Computed values

With r2SCAN+rVV10 with HSE06 band edges, we obtain for LaZn (100)/GeSe (100), coincidence cell 3 (remark: this method failed a lab check: a barrier's change between two metals on one substrate) an electron barrier of 0.218 eV and a hole barrier of 1.11 eV. Calculations on MgSc2S4 (110)/Si3Ge (112) [diamond structure (110)] with r2SCAN+rVV10 yield a work of separation of 1.20 J/m², a shortest distance across of 2.13 Å and an interface dipole of -0.478 eV. Calculations on Pt (111)/BeO (11-20) with r2SCAN+rVV10 yield a shortest distance across of 2.16 Å and an interface dipole of 1.19 eV. With DFT (r2SCAN), we obtain for ThTiGe3 in P63/mmc a magnetic moment of 0.00 μB/atom. Calculations on CsPbCl3 (110)/BaMgF4 (010) with r2SCAN+rVV10 yield a work of separation of 0.357 J/m², a shortest distance across of 2.78 Å and an interface dipole of 0.540 eV. Calculations on the CdS1−xSex (x = 0.8125)/InAs0.125P0.75Sb0.125 heterojunction on a (110) GaSb substrate with HSE06 + spin-orbit coupling (remark: this method failed a lab check: barrier for electrons) yield an electron barrier from the first layer into the second of -0.0799 eV. Calculations on Sr3GeO (010) on ScTaO4 (010) with r2SCAN+rVV10 with HSE06 band edges yield a valence offset (film less substrate) of 4.97 eV and a conduction offset (film less substrate) of -0.165 eV. Calculations on Fm-3m NaH(100) on P4/ncc Sr3SiO5(101) with r2SCAN+rVV10 with HSE06 band edges yield a valence offset (film less substrate) of 0.272 eV and a conduction offset (film less substrate) of -0.444 eV. Calculations on Cm AlGa3N4(010) [wurtzite (11-20)] on R-3c PrAlO3(01-12) with r2SCAN+rVV10 yield a shortest distance across of 1.78 Å. Calculations on I4/mmm MoSi2(001) on Cc Cu2GeS3(010) with r2SCAN+rVV10 yield a shortest distance across of 2.20 Å and an interface dipole of -0.321 eV. With r2SCAN+rVV10, we obtain for Pm-3m ErMg(111) on P63/m AcCl3(10-10) a shortest distance across of 2.54 Å and an interface dipole of -0.381 eV. Calculations on Au (001) in contact with Mo2C (110) (ζ-Fe2N structure) with r2SCAN+rVV10 yield a work of separation of 3.29 J/m², a work of adhesion (at most twice the metal's surface energy) of 2.79 J/m², a contact angle of 0 degrees and a spacing of 1.77 Å. Calculations on MnNi7 in Fm-3m with DFT (r2SCAN) yield a computed band gap of 0.00 eV. With r2SCAN+rVV10 with HSE06 band edges, we obtain for CoAl (100)/BiOI (001) (remark: this method failed a lab check: a barrier's change between two metals on one substrate) an electron barrier of -0.442 eV and a hole barrier of 2.45 eV. With r2SCAN+rVV10, we obtain for Y2SiO5 (11-1)/CaCO3 (10-14) a work of separation of 1.26 J/m², a shortest distance across of 2.21 Å and an interface dipole of -0.243 eV. Calculations on monoclinic MoO2 (010)/cubic HfO2 (111), coincidence cell 2 with r2SCAN+rVV10 with HSE06 band edges (remark: this method failed a lab check: a barrier's change between two metals on one substrate) yield an electron barrier of 2.25 eV and a hole barrier of 3.18 eV.